Computed values

Sc$_2$HfIr$_2$ (P$\bar{3}$m1, #164) / r²SCAN / E$_f$ -1.0 eV atom⁻¹
Ni4HgSb (C2/m) / r²SCAN+rVV10 / E$_f$ 0.1 eV atom⁻¹
CdMg$_4$O$_5$ (I$\bar{4}$m2, #119) / LDA (remark: doubtful: it includes the strain energy of another functional's geometry) / E$_f$ -2.6 eV atom⁻¹
AgAsSe (Pnma) / HSE (remark: doubtful: it includes the strain energy of another functional's geometry) / E$_f$ -0.1 eV atom⁻¹
Ba2AgSb (R3m) / GGA-PBEsol / E$_f$ -0.5 eV atom⁻¹
La2CuO2 (I4/mmm) / HSE / E$_f$ -2.3 eV atom⁻¹
Zr2Cu3Si (R-3m) / HSE (remark: doubtful: it includes the strain energy of another functional's geometry) / E$_f$ -0.3 eV atom⁻¹
MgInF$_6$ (Fm$\bar{3}$m, #225) / PET-MAD-S 1.6 (machine-learned potential) / E$_f$ -2.7 eV atom⁻¹
Y$_4$Si$_3$Ge$_5$ (C2, #5) / PET-OMAD-S (machine-learned potential) / E$_f$ -0.6 eV atom⁻¹
magnesium aluminate spinel (Fd$\bar{3}$m, #227) / OFR2 / E$_f$ -3.0 eV atom⁻¹; vs measured: formation enthalpy = -549.5 kcal/mol (spinel, 298.15 K, activity-corrected Al-Mg melt equilibrium)
SnTeS$_4$ (P2/m, #10) / BEEF-vdW / E$_f$ -0.2 eV atom⁻¹
Mg$_5$CdO$_6$ (P$\bar{3}$m1, #164) / HSE (remark: doubtful: it includes the strain energy of another functional's geometry) / E$_f$ -2.5 eV atom⁻¹
CeIrCoO6 (P312) / GGA-PBEsol / E$_f$ -1.7 eV atom⁻¹
Ga$_2$AlP$_2$As (I$\bar{4}$m2, #119) / GGA-PBEsol / E$_f$ -0.4 eV atom⁻¹
CoGe$_2$I$_6$ (C2/m, #12) / GGA-PBEsol (remark: doubtful: it includes the strain energy of another functional's geometry) / E$_f$ -0.4 eV atom⁻¹
VTiSn$_2$C$_4$ (P3m1, #156) / GGA-PBEsol / E$_f$ 0.5 eV atom⁻¹
SrSnO3 (C2/m) / SevenNet-l3i5+D3(BJ) (machine-learned potential) / E$_f$ -2.3 eV atom⁻¹
TaBrCl (P3m1) / RPA@r²SCAN (remark: doubtful: the cells may be in different spin or electronic states, so their differences needn't come from the stated change) / E$_f$ -0.8 eV atom⁻¹
HgZn$_4$Te$_3$S$_2$ (P1, #1) / r²SCAN / E$_f$ -0.6 eV atom⁻¹
NbIrTiAl (F$\bar{4}$3m, #216) / HSE (remark: not the ground state) / E$_f$ -0.7 eV atom⁻¹
Al$_2$B (P6$_3$/mmc, #194) / RPA@r²SCAN / E$_f$ 0.2 eV atom⁻¹
Nb$_3$WS$_8$ (R3m, #160) / r²SCAN+D3(BJ) / E$_f$ -1.2 eV atom⁻¹
AuIrS2 (R-3m) / r²SCAN / E$_f$ -0.5 eV atom⁻¹
In$_2$Ga$_2$AlP$_5$ (I$\bar{4}$m2, #119) / PET-OMAD-S (machine-learned potential) / E$_f$ -0.3 eV atom⁻¹